DFT (r2SCAN) run on Mo6Ni16As7 (Fm-3m), (111) face, no spin finished: surface energy σ = 1.52 J/m2
r²SCAN+rVV10 run on CsIn3Br6 (Pnnm), (012) surface finished: surface energy σ = 0.19 J/m2